## initially bare amorphous InGaZnO4, after adsorbing 12.0 HBr per nm², 1.16 nm² cell
r2SCAN+rVV10 results
remark: a rebuilt layer, which a real surface needn't reach; from a provisional projection; one patch of a glass that a learned potential made
average ICOHP of the Br-Zn bonds for added Br coordinated to 1 Zn: -2.14 eV
mean Br-Zn bond order (ICOBI) for added Br bonded to 1 Zn: 0.36

## isolated Mn adatom on Ir(110)
transition-state theory on PBEsol results
remark: the same calculation in r2SCAN+rVV10 missed its lab check on barriers; the prefactor is assumed, and may be tenfold off
per-path rate constant for adatom exchange with a surface atom at 25 °C: 8e-08 s⁻¹
per-path rate constant for adatom exchange with a surface atom at 100 °C: 0.00067 s⁻¹
per-path rate constant for adatom exchange with a surface atom at 250 °C: 20 s⁻¹
per-path rate constant for adatom exchange with a surface atom at 400 °C: 6000 s⁻¹

## Al in Fm-3m, cubic, He in an interstitial site at the coherent twin boundary with (111) twin plane, with respect to its lowest-energy site in the bulk
RPBE on rescaled r2SCAN geometries (VASP) results
remark: not checked against measurements
segregation energy at a site with 3 aluminum neighbours, 0.0 Å from the fault centre: -0.210 eV

## Ge-doped InAlP2 (P4̅m2), 1.56% Ge_P, 3.4×10²⁰ cm⁻³, long-range-ordered alloy, regularly spaced neutral dopants, constrained to the pristine r2SCAN cell, no SO coupling
TASK on r2SCAN geometries results
remark: not checked against measurements
Γ→Z conduction valley energy at fraction 0.21 relative to the conduction band edge (undoped host): 0.113 eV
doping-induced change in the separation from the CB minimum of the conduction valley at 0.21 along Γ→Z: 0.001 eV
energy of the R conduction valley above the CBM, undoped host: 0.117 eV
Δ(E_R − E_CBM) of the conduction valley at R on doping: 0.005 eV

## Mg1 O1, B_Mg, charge +1, C3v symmetry, local vibrational mode: the 2nd highest of 3, mostly of atoms other than the defect's B
r²SCAN results
remark: its lab check passed, but had no case like this
harmonic vibrational frequency: 857 cm⁻¹
harmonic local-mode frequency with boron-10 substituted for the defect's boron-11 atom: 859 cm⁻¹

## a-SiO2 with 1.4 free OH/nm², reaction Si(CF3COO)3* + CF3COOH(g) → Si(CF3COO)4* + H* (on O) at a top Si atom (originally bonded to 4 O), surface area of 1.45 nm² per cell
rev-vdW-DF2//r2SCAN+rVV10 results
remark: not checked against measurements; a state is an ion pair, not a neutral adsorbed molecule; a state may be metastable; another Si also takes a fifth neighbour, which the equation doesn't show; crowded by its periodic images; one patch of a glass that a learned potential made; the site is in a strained three-membered ring; the surface is metastable, as it has a lower form
ligand uptake energy (negative = exothermic): -0.67 eV

## rock salt AlN with As on 4.17% of the anion sites, no external stress, supercell composition Al48N46As2
LDA results
remark: the same calculation in r2SCAN+rVV10 missed its lab check
relative energy with respect to the wurtzite phase: 320.5 meV per formula unit

## N on O's site near the interface of SiO2 on the polar faces of GaN, 2.0 Å into the amorphous SiO2 from interface 2, the N face, (000-1), of GaN against SiO2, at a site bonded to 1 Ga + 1 Si
HSE06 results
remark: one site in one model; this method missed its lab check
A_iso(14N) of the atom with the highest spin population, q = +2: 45.2 MHz